Simulation summary

DFT (PBEsol) run on NaIrTe2 [P63/mmc] finished: hole effective mass (harmonic mean over directions) = 0.513 m0, Hill-averaged shear modulus GH = 12.12 GPa, Young's modulus E in the Hill approximation = 33.47 GPa, C11 = 111.8 GPa, C12 = 41.20 GPa
BEEF-vdW run on Ti3Te2 [I4/mmm] finished: atomic volume = 22.6 Å³/atom
r²SCAN+rVV10 run on CaGe3S4 [Pm], +2.4% biaxial strain in the (010) plane, other dimensions held (remark: doubtful: this method may have relaxed the cell to another structure than the given one) finished: lowest ω_opt(Γ) (< 0 if imaginary) = 38.53 cm⁻¹
r2SCAN meta-GGA run on NiHfSc [P4/nmm], on the lattice of YHfNi finished: density of states N(E) averaged over approximately EF ± 0.2 eV = 0.952 states/eV per atom, orientationally averaged unscreened plasma frequency = 2.890 eV, ab-plane unscreened plasma frequency = 2.918 eV, c-axis Drude plasma frequency = 2.835 eV, direction-averaged ρλ = 16.56 10⁻¹⁶ Ω m², resistivity–mean free path product in the basal plane = 16.90 10⁻¹⁶ Ω m²
DFT (PBEsol) run on SrNiAuCd [R3m] (remark: without LO-TO splitting) finished: maximum zone-center phonon frequency (no LO-TO splitting) = 197 cm⁻¹
DFT (PBEsol) run on GaHg2NaTe4 [I-42m] finished: lowest ω_opt(Γ) (< 0 if imaginary) = 14.89 cm⁻¹
DFT (PBEsol) run on RbAgAsCl6 [C2], on the lattice of KAgAsCl6 finished: lowest ω_opt(Γ) (< 0 if imaginary) = 16.24 cm⁻¹
DFT-LDA run on Al2Ru [Fddd], +1% biaxial strain in the (100) plane finished: atomic volume = 13.6 Å³/atom
DFT (PBEsol) run on Ag2AlAsS4 [P1], +0.8% biaxial strain in the (001) plane finished: lowest ω_opt(Γ) (< 0 if imaginary) = 37.92 cm⁻¹
SevenNet-0 (machine-learned potential) run on In3NPAs [P3m1] (remark: without LO-TO splitting) finished: maximum zone-center phonon frequency (no LO-TO splitting) = 448 cm⁻¹
DFT (PBEsol) run on ordered Ba0.5Sr0.5In [P4/mmm] (remark: without LO-TO splitting) finished: maximum zone-center phonon frequency (no LO-TO splitting) = 114 cm⁻¹
r2SCAN meta-GGA run on Ga3Al3P2Sb4 [P3m1], -0.75% uniaxial strain along [11-20] (remark: without LO-TO splitting) finished: maximum zone-center phonon frequency (no LO-TO splitting) = 420 cm⁻¹